one-shot HSE06 on r2SCAN+rVV10 orbitals and geometries predicts that an m-ZrO₂ (1̄11) slab in vacuum (P21/c, 6 cation layers) (bare, doped with 2 Dy for Zr and 1 O vacancy per 44 Å² cell, dopants in the middle layers) (remark: not checked against measurements) has a solution energy (taking up bixbyite Dy2O3 and giving off monoclinic ZrO2) of 0.670 eV per Dy.